| Crystal | Space group | Case | Functional | Remark | Result | measured |
|---|---|---|---|---|---|---|
| Ge6Ir4La(001) surface | I-42m | 13.4 Å slab | r²SCAN | - | density of states within about 0.2 eV of the Fermi energy 0.471 states/eV per atom | - |
| Sc4C3 | I-43d | Ti substituting for Sc, 1 in 32 | rev-vdW-DF2 | - | calculated maximum bandgap in the neighbourhood of the Fermi energy 0.336 eV; calculated E_gap (HOMO-LUMO) 0.000 eV | - |
| ordered Ba0.8Ca0.2F2(100) surface | I4/m | 9.5 Å slab | LDA | doubtful: it includes the strain energy of another functional's geometry | surface formation energy 1.1 J/m² | - |
| Ag2AsMn2S6 | C2/m | - | GGA-PBEsol | not the ground state; without LO-TO splitting | highest-frequency Γ mode without LO–TO splitting 396 cm-1 | - |
| Fe3Pt | R-3m | substitutional Pd on the Pt site, 1-in-8 replacement | r²SCAN+rVV10 | - | ΔE_sub 0.5 eV | - |
| Se6Sn2Zr | R-3 | 2D sheet, 3L | HSE06+D3 | - | mean NN distance 2.694 Å; vertical height h between the lowest and highest atoms 15.89 Å; average spacing between adjacent layers 6.379 Å | - |
| RuV7 | Im-3m | neutral Ru-site vacancy, 32-atom simulation cell | HSE | - | density of states within about 0.4 eV of the Fermi energy 0.969 states/eV per atom | - |
| La3NbO7 | Cmcm | substitutional Ce on the La site (4-fold site), 1-in-12 replacement | HSE | - | calculated maximum bandgap in the neighbourhood of the Fermi energy 2.551 eV; calculated E_gap (HOMO-LUMO) 1.605 eV; largest local spin magnetic moment μ_spin 0.974 Bohr magnetons | undoped La3NbO7 (phase not stated): band gap = 3.9 eV (powder) |
| ordered Zr0.75Ti0.25O2(010) surface | Cmmm | 10.2 Å slab | r²SCAN | - | ionisation energy 7.0 eV | - |
| ordered Hf0.5Zr0.5N | P-6m2 | - | GGA-PBEsol | - | E_f -1.9 eV/atom | - |
| MoPd3(11-20) surface | R-3m | 11.0 Å slab | r²SCAN+rVV10+SOC | - | work function Φ 4.6 eV | - |
| Ti5Cu3 | P4/mmm | Nb substituting for Ti (site 2 of 3), 1 in 20 | r²SCAN | - | ΔE_sub 0.4 eV | - |
| GeMnRhTi(110) surface | F-43m | 8.4 Å slab | PBEsol+SOC | - | net magnetic moment μ 0.3 μ_B/atom | - |
| As8Cd3Ge2Pb2Zn | C2 | - | HSE | - | calculated energy band gap 0.0 eV | - |
| S5Se5Ta2W3 | Cm | - | r²SCAN+D3(BJ) | - | lattice parameter a 12.77 Å; unit cell dimension b 3.297 Å; c 14.85 Å | - |
| Cu3Pt4 | I4/mmm | substitutional Ga on the Pt site (site 1 of 2), 1-in-20 replacement | r²SCAN+SOC | - | density of states within about 0.4 eV of the Fermi energy 0.708 states/eV per atom | - |